When the reaction CoCp2 → C10H9Co* + H* (by C-H scission; CoCp2 = bis(cyclopentadienyl)cobalt) at a full inhibitor layer of bis(dimethylamino)dimethylsilane (bound by SiMe2(NMe2)2 → SiC6H17N2* + ½ H2; 1.9 per nm²), less one molecule per cell, on bare Ru(0001) (1.57 nm² cell) is calculated with rev-vdW-DF2//r2SCAN+rVV10 (remark: not checked against measurements), the apparent activation energy relative to the separated reactants is -0.94 eV, the energy barrier with respect to the adsorbed state is 0.16 eV, the change in transition-state energy due to the inhibitor (inhibited − uninhibited, most favorable site on each) is 0.50 eV and the energy change of reaction from isolated reactants to adsorbed products is -1.79 eV.
When the reaction Hf(NEtMe)4 → Hf(NEtMe)3* + NEtMe* (Hf(NEtMe)4 = tetrakis(ethylmethylamido)hafnium) on amorphous HfO2 with 6.7 OH per nm² (1.19 nm² cell) is calculated with ωB97M-V//r2SCAN+rVV10 (remark: r2SCAN+rVV10 missed its lab check on barriers; one patch of a glass that a learned potential made), the apparent activation energy relative to the separated reactants is -1.11 eV.
When the reaction Ru(acac)3 → Ru(acac)2* + acac* (Ru(acac)3 = tris(acetylacetonato)ruthenium) on bare (110) face of tungsten (cell footprint 1.48 nm²) is calculated with r2SCAN+rVV10 (remark: this method missed its lab check on barriers; a higher saddle may lie on the way; a lower path may exist; a structure isn't fully relaxed), the apparent activation energy relative to the separated reactants is -6.27 eV.
When the reaction MoO2Cl2 → MoO2Cl* + Cl* at a full inhibitor layer of 2,2,6,6-tetramethyl-3,5-heptanedione (enol) (bound by Hthd → C11H19O2* + ½ H2; 1.7 per nm²) on clean TiN(100) (cell footprint 1.78 nm²) is calculated with optB88-vdW//r2SCAN+rVV10 (remark: not checked against measurements; its electronic state is in doubt; the top may be a constrained point on the way into the layer), the apparent activation energy relative to the separated reactants is -1.14 eV and the change in transition-state energy due to the inhibitor (inhibited − uninhibited, most favorable site on each) is 2.34 eV.
We ran optB88-vdW//r2SCAN+rVV10 on the reaction O-H* + NiCp2 → O-Ni(C5H5)* + CpH (NiCp2 = bis(cyclopentadienyl)nickel) on amorphous SiO2 with 4.1×10¹⁴ OH/cm² (cell footprint 1.45 nm²) (remark: r2SCAN+rVV10 missed its lab check on barriers; one patch of a glass that a learned potential made; the reference surface relaxed to a lower form; the slab has a lower form) and found that its apparent activation energy relative to the separated reactants is 0.00 eV.
We ran rev-vdW-DF2//r2SCAN+rVV10 on the reaction HfCp(NMe2)3 → C11H22HfN3* + H* (by C-H scission; HfCp(NMe2)3 = (cyclopentadienyl)tris(dimethylamido)hafnium) at a full inhibitor layer of (dimethylamino)dimethyl(octyl)silane (bound by SiMe2(nOct)(NMe2) → SiC12H28N* + ½ H2; 1.3 per nm²), less one molecule per cell, on bare (111) face of copper (cell footprint 1.48 nm²) (remark: not checked against measurements) and found that its apparent activation energy relative to the separated reactants is -0.51 eV, its energy barrier with respect to the adsorbed state is 0.67 eV, its change in transition-state energy due to the inhibitor (inhibited − uninhibited, most favorable site on each) is -0.16 eV and its energy change of reaction from isolated reactants to adsorbed products is -0.76 eV.